With r²SCAN, we obtain for Li3Mo2N4 (P-6m2, hexagonal) a G-modulus of 93 GPa and a Young's modulus (Y) of 230 GPa.
Calculations on Co3IrGa4 (Im-3m) with PBEsol yield a G-modulus of 64 GPa and a Young's modulus (Y) of 173 GPa.
With r²SCAN, we obtain for AlO6Ta2 (P42/mnm, tetragonal) a G-modulus of 131 GPa and a Young's modulus (Y) of 336 GPa.
Calculations on Lu2PtC (R-3m) with r²SCAN+rVV10 yield a G-modulus of 64 GPa and a Young's modulus (Y) of 165 GPa.
With r²SCAN, we obtain for GaO2Pd (R-3m, rhombohedral) a G-modulus of 79 GPa and a Young's modulus (Y) of 208 GPa.
With PBEsol, we obtain for N2TiW (P63/mmc, hexagonal) a G-modulus of 160 GPa and a Young's modulus (Y) of 415 GPa.
With r²SCAN, we obtain for LuNaO2 (R-3m, rhombohedral) a G-modulus of 66.3 GPa and a Young's modulus (Y) of 162 GPa.
With r²SCAN, we obtain for Fe2KP2 (I4/mmm, tetragonal) a G-modulus of 29 GPa and a Young's modulus (Y) of 70 GPa.